Computed values

Calculations on TaO (No. 129) (uniaxial strain ε = -1.2% along [001]) with HSE06 yield a density of states within about 0.2 eV of the Fermi energy of 0.537 states/eV per atom and an average band velocity magnitude at E_F of 4.651 10⁵ m/s.
Calculations on RhW3 (No. 223) with AM05 yield a density of states within about 0.2 eV of the Fermi energy of 1.088 states/eV per atom.
With N12, we obtain for In2Pd3Au (No. 38) (lattice fixed to that of AuAg3In2) a density of states within about 0.2 eV of the Fermi energy of 0.436 states/eV per atom.
Calculations on orthorhombic NiGe (uniaxial strain ε = -1.5% along [010]) with PBEsol yield a density of states within about 0.2 eV of the Fermi energy of 0.306 states/eV per atom and a uniaxial normal stress (compression negative) of -0.849 GPa.
With PBEsol, we obtain for Au3BaSi (No. 160) a density of states within about 0.2 eV of the Fermi energy of 0.308 states/eV per atom.
With PBEsol, we obtain for NbCoRuSi2 (I-4m2) a density of states within about 0.2 eV of the Fermi energy of 0.621 states/eV per atom, an arithmetic mean of the Voigt and Reuss shear moduli of 88.78 GPa, a Young's modulus (Voigt–Reuss–Hill average) of 234.7 GPa, a C11 of 316.6 GPa, a C12 of 152.5 GPa and a C13 of 172.2 GPa.
Calculations on SnGe3C2 (No. 8) (at a pressure of 4 GPa) with r²SCAN (remark: doubtful) yield a density of states within about 0.2 eV of the Fermi energy of 0.252 states/eV per atom.
Calculations on Fe2CaSi2 (No. 139) (uniaxial [100] strain of +2%, laterally clamped) with LDA yield a density of states within about 0.2 eV of the Fermi energy of 0.934 states/eV per atom, a DOS spin polarization near E_F of -53.67 % and a maximum atom-resolved spin moment of 1.371 μB.
Calculations on Cu2Y2Te (No. 187) with LDA yield a density of states within about 0.2 eV of the Fermi energy of 0.611 states/eV per atom.
Calculations on A15 W (uniaxial strain ε = +0.5% along [110]) with r2SCAN+SOC yield a density of states within about 0.2 eV of the Fermi energy of 0.333 states/eV per atom, an E_strained − E_unstrained of 0.414 meV per atom and a uniaxial normal stress (compression negative) of 1.621 GPa.
With r²SCAN, we obtain for Pd3Mo (No. 139) a density of states within about 0.2 eV of the Fermi energy of 0.709 states/eV per atom, an average band velocity magnitude at E_F of 4.013 10⁵ m/s, an arithmetic mean of the Voigt and Reuss shear moduli of 95.23 GPa, a Young's modulus (Voigt–Reuss–Hill average) of 251.2 GPa, a C11 of 311.5 GPa and a C12 of 206.7 GPa.
With rev-vdW-DF2, we obtain for AlCu2Ru (No. 47) a density of states within about 0.2 eV of the Fermi energy of 0.347 states/eV per atom and an average band velocity magnitude at E_F of 5.076 10⁵ m/s.
With r²SCAN, we obtain for NiAs-type PdTe (-1.2% isotropic strain within the (10-10) plane) a density of states within about 0.2 eV of the Fermi energy of 0.505 states/eV per atom, an average band velocity magnitude at E_F of 5.811 10⁵ m/s, an orientationally averaged unscreened plasma frequency of 5.699 eV, a ⟨ρλ⟩ (orientational average) of 11.28 10⁻¹⁶ Ω m², an E_strained − E_unstrained of 1.910 meV per atom and a direction-averaged in-plane stress σ_ip (positive for tension) of -1.242 GPa.
With r²SCAN, we obtain for Au4SbPBi2 (I-4) a density of states within about 0.2 eV of the Fermi energy of 0.469 states/eV per atom.
Calculations on Nb3TaPN3 (No. 8) with r2SCAN+SOC yield a density of states within about 0.2 eV of the Fermi energy of 0.046 states/eV per atom.
Calculations on TiZrTe4 (No. 12) with LDA yield a density of states within about 0.2 eV of the Fermi energy of 0.412 states/eV per atom.